## GaAl3N4 (Cm)
PET-MAD-S 1.6 (machine-learned potential) results
cell volume per atom: 10.7 Å^3/atom

## NaKCl2 (R-3m, #166)
PBE+D3(BJ) results
cell volume per atom: 26.1 Å^3/atom

## Ga5PSb4 (P4/mmm, #123)
DFT-LDA results
calculated electronic band gap: 0.00 eV

## In4Al3P3As4 (R3m, #160)
PBE+D3 results
mh* (harmonic average over directions): 0.160 m₀

## δ1-molybdenum mononitride, +2% [1-100] uniaxial strain, lateral dimensions fixed
AM05 results
density of states within about 0.2 eV of the Fermi energy: 0.549 states/eV per atom
mean Fermi velocity ⟨vF⟩: 6.200 10⁵ m/s

## rutile (titanium dioxide), +1% [100] uniaxial strain
PET-OMat-S (machine-learned potential) results
strain-induced change in total energy: 0.490 meV/atom
uniaxial stress σ (positive in tension): 1.534 GPa

## TiMoTe4 (P-6m2, #187), (0001) biaxial strain, ε = +3%
rev-vdW-DF2 results
remark: doubtful
strain-induced change in total energy: 17.05 meV/atom

## NbRu2Co (P4/mmm, #123)
DFT (PBEsol) results
theoretical density: 10.97 g/cc
mean nearest-neighbour (NN) spacing: 2.666 Å
cell length a: 3.770 Å
lattice constant c: 3.770 Å
⟨dNN⟩ (Nb site, 12-fold coordination): 2.666 Å